First-principles data

- Pd₂GaAl₈ in C2/m, no. 12: r²SCAN average volume per atom 16.0 Å³ per atom
- La2Zn3Ga5 in Ibam: r²SCAN density of states at the Fermi level 0.24 per eV per atom
- Ca₃Cu₄Ga₂ in C2/m, no. 12: r²SCAN Ca 3d partial density of states at the Fermi level per eV per Ca atom 0.45, Cu 3d partial density of states at the Fermi level per eV per Cu atom 0.097, Ga 4s partial density of states at the Fermi level per eV per Ga atom 0.049, Ga 4p partial density of states at the Fermi level per eV per Ga atom 0.91
- C₄H₇N₂O₃PZn in P2₁2₁2₁, no. 19: r2SCAN+rVV10 VB1–VB2 splitting 0.00 eV
- SrGe₃S₄ in Pm, no. 6: r²SCAN B/G 1.53, v_l 4.31 km s⁻¹, transverse speed of sound 2.55 km s⁻¹, mean sound velocity v_m 2.82 km s⁻¹, T_Debye 298 K, minimum lattice contribution to the thermal conductivity 0.66 W/(m K)
- LaPdSb₂ in P4/nmm, no. 129: r2SCAN+rVV10 wavelength at the reflectance minimum 590 nm, reflectance at the dip minimum 40 %
- Ba2Rh2SnSi in P4mm: r2SCAN+rVV10 mean Ba Bader volume 39.8 Å³, mean Rh Bader volume 20.8 Å³, mean Sn Bader volume 31.8 Å³, mean Si Bader volume 23.7 Å³
- YZn4Ga2 in Cmmm: r²SCAN unscreened plasma frequency 5.96 eV, √⟨v_F²⟩ 9.20 ×10⁵ m/s, ρ_0 × λ 13.5 ×10⁻¹⁶ Ω m², smallest principal plasma frequency 5.85 eV, maximum Drude plasma frequency 6.09 eV, product of resistivity and electron mean free path along the most favourable axis 12.8 ×10⁻¹⁶ Ω m²